Calculated properties

crystal  space group  system  functional  result
CoIrGe$_2$  P2$_1$  -  DFT (PBEsol)  volume 13.4 Å³ per atom
Ni$_2$MoS$_2$Se$_4$  P3m1  at the lattice parameters of V$_2$MoS$_2$Se$_4$  hybrid DFT (HSE06)  density of states within about 0.2 eV of the Fermi level 0.362 states/eV per atom